Simulation summary

crystal  case  method  remark  result
low-density amorphous structure of InGaZnO₄ at 5.53 grams per cubic centimetre  In atom (with a share of the trapped electrons; neighbours O at 2.07, 2.15, 2.25 and 2.50 Å; nearest metal In at 2.86 Å; 2.55 Å from the defect) at interstitial H (charge -1; as a hydroxyl; nearest metals Zn at 2.5 Å, Zn at 2.5 Å, In at 2.6 Å, Ga at 2.7 Å and Ga at 2.9 Å)  HSE06 on r2SCAN geometries  such values missed their lab check, which had only other elements; a learned potential made the glass; metals trap two of the electrons, and in HSE06 such forms are almost never as stable as charge +1  QCC C_Q for In-115 -360 MHz; asymmetry parameter η of the electric field gradient tensor 0.65
non-crystalline In–Ga–Zn oxide with [In]:[Ga]:[Zn] = 2:3:1  In atom (bonded to 5 O at 2.13 to 2.18 Å), defect-free, quenched sample 1  HSE06 on r2SCAN geometries  such values missed their lab check, which had only other elements; a learned potential made the glass  QCC C_Q for In-115 -160 MHz
amorphous In-Ga oxide (In:Ga = 1:1)  In atom (bonded to 5 O at 2.08 to 2.21 Å), defect-free, quenched sample 3  HSE06 on r2SCAN geometries  such values missed their lab check, which had only other elements; a learned potential made the glass  QCC C_Q for In-115 -157 MHz
non-crystalline In–Ga–Zn oxide with [In]:[Ga]:[Zn] = 4:2:3  In atom (bonded to 4 O; to 5 O without the defect; 2.93 Å from the defect) at an O vacancy holding one H (charge +1; as H on metal; the missing O was bonded to 2 In and 1 Ga; nearest metals Ga at 1.6 Å, In at 2.1 Å, In at 2.9 Å, In at 3.1 Å and Ga at 3.2 Å)  HSE06 on r2SCAN geometries  such values missed their lab check, which had only other elements; a learned potential made the glass  QCC C_Q for In-115 269 MHz
non-crystalline In–Ga–Zn oxide with [In]:[Ga]:[Zn] = 3:1:1  In atom (bonded to 5 O; 2.74 Å from the defect) at interstitial H (charge -1; as a hydroxyl; nearest metals In at 2.5 Å, Zn at 2.7 Å, In at 2.7 Å, In at 2.8 Å and Zn at 3.1 Å)  r2SCAN meta-GGA  such values missed their lab check, which had only other elements; a learned potential made the glass; it may ionize in a larger cell; metals trap two of the electrons, and in HSE06 such forms are almost never as stable as charge +1  QCC C_Q for In-115 186 MHz; asymmetry parameter η of the electric field gradient tensor 0.57
amorphous In-Ga oxide (In:Ga = 3:1)  In atom (bonded to 6 O; 2.74 Å from the defect) at interstitial H (charge -1; as a hydroxyl; nearest metals In at 2.5 Å, In at 2.7 Å, In at 2.7 Å, In at 2.7 Å and In at 2.8 Å)  HSE06 on r2SCAN geometries  such values missed their lab check, which had only other elements; a learned potential made the glass; it may ionize in a larger cell; metals trap two of the electrons, and in HSE06 such forms are almost never as stable as charge +1  QCC C_Q for In-115 -379 MHz
glassy In₂O₃  In atom (bonded to 5 O; 3.82 Å from the defect) at interstitial H (charge -1; as H on metal; nearest metals In at 1.8 Å, In at 2.0 Å, In at 2.8 Å, In at 3.2 Å and In at 3.3 Å)  r2SCAN meta-GGA  such values missed their lab check, which had only other elements; a learned potential made the glass; usually not the lowest form at this charge  QCC C_Q for In-115 341 MHz; asymmetry parameter η of the electric field gradient tensor 0.53
non-crystalline In–Ga–Zn oxide with [In]:[Ga]:[Zn] = 4:1:1  In atom (bonded to 6 O; 3.93 Å from the defect) at interstitial H (charge +1; as a hydroxyl; nearest metals Ga at 2.4 Å, In at 2.7 Å, In at 2.7 Å, Ga at 2.9 Å and Ga at 3.1 Å)  LAK on r2SCAN geometries  such values missed their lab check, which had only other elements; a learned potential made the glass; the sign means little, as η is near 1  QCC C_Q for In-115 145 MHz
a-InZnO (In:Zn = 1:2)  In atom (bonded to 5 O; 3.33 Å from the defect) at interstitial H (charge -1; as H on metal; nearest metals Zn at 1.7 Å, Zn at 1.7 Å, Zn at 1.8 Å, Zn at 2.8 Å and In at 3.2 Å)  r2SCAN meta-GGA  such values missed their lab check, which had only other elements; a learned potential made the glass; it may ionize in a larger cell; usually not the lowest form at this charge  QCC C_Q for In-115 199 MHz; asymmetry parameter η of the electric field gradient tensor 0.16
amorphous In-Ga-Zn oxide (In:Ga:Zn = 2:1:1)  In atom (bonded to 6 O; 2.87 Å from the defect) at interstitial H (charge +1; as a hydroxyl; nearest metals In at 2.6 Å, Ga at 2.6 Å, In at 2.6 Å, Ga at 2.6 Å and In at 2.9 Å)  LAK on r2SCAN geometries  such values missed their lab check, which had only other elements; a learned potential made the glass; includes a lasting rearrangement of the glass  QCC C_Q for In-115 -154 MHz
non-crystalline In–Ga–Zn oxide with [In]:[Ga]:[Zn] = 10:1:1  In atom (bonded to 5 O at 2.04 to 2.22 Å), defect-free, quenched sample 4  r2SCAN meta-GGA  such values missed their lab check, which had only other elements; a learned potential made the glass; the sign means little, as η is near 1  QCC C_Q for In-115 142 MHz; asymmetry parameter η of the electric field gradient tensor 0.99
non-crystalline In–Ga–Zn oxide with [In]:[Ga]:[Zn] = 2:1:3  In atom (bonded to 5 O; 3.42 Å from the defect) at an O vacancy holding one H (charge -1; as H on metal; the missing O was bonded to 1 In, 1 Ga and 2 Zn; nearest metals In at 1.9 Å, Ga at 1.9 Å, Zn at 2.4 Å, Zn at 2.4 Å and Zn at 3.4 Å)  HSE06 on r2SCAN geometries  such values missed their lab check, which had only other elements; a learned potential made the glass; it may ionize in a larger cell; metals trap two of the electrons, and in HSE06 such forms are almost never as stable as charge +1  QCC C_Q for In-115 266 MHz
amorphous In-Ga-Zn oxide (In:Ga:Zn = 3:2:1)  In atom (neighbours O at 2.06, 2.08, 2.18 and 2.36 Å; H at 1.73 Å; nearest metal Zn at 2.93 Å; 1.73 Å from the defect) at an O vacancy holding two H (charge 0; as two H on metals; the missing O was bonded to 2 In and 1 Zn; nearest metals In at 2.0 Å, Zn at 2.3 Å, In at 2.4 Å, Ga at 2.8 Å and Ga at 3.4 Å)  HSE06 on r2SCAN geometries  such values missed their lab check, which had only other elements; a learned potential made the glass  QCC C_Q for In-115 -462 MHz; asymmetry parameter η of the electric field gradient tensor 0.64
non-crystalline In–Ga–Zn oxide with [In]:[Ga]:[Zn] = 1:1:4  In atom (bonded to 6 O; 2.58 Å from the defect) at interstitial H (charge +1; as a hydroxyl; nearest metals Zn at 2.5 Å, Zn at 2.5 Å, In at 2.6 Å, Zn at 2.7 Å and In at 2.7 Å)  LAK on r2SCAN geometries  such values missed their lab check, which had only other elements; a learned potential made the glass; includes a lasting rearrangement of the glass  QCC C_Q for In-115 242 MHz
non-crystalline In–Ga–Zn oxide with [In]:[Ga]:[Zn] = 2:2:1  In atom (bonded to 6 O at 2.10 to 2.57 Å), defect-free, quenched sample 8  r2SCAN with semicore states  such values missed their lab check, which had only other elements; a learned potential made the glass  QCC C_Q for In-115 -194 MHz
non-crystalline In–Ga–Zn oxide with [In]:[Ga]:[Zn] = 5:1:3  In atom (bonded to 5 O; 3.95 Å from the defect) at an O vacancy holding one H (charge +1; as H on metal; the missing O was bonded to 3 In and 1 Zn; nearest metals Zn at 1.6 Å, In at 2.1 Å, In at 2.6 Å, Zn at 3.0 Å and In at 3.0 Å)  LAK on r2SCAN geometries  such values missed their lab check, which had only other elements; a learned potential made the glass  QCC C_Q for In-115 216 MHz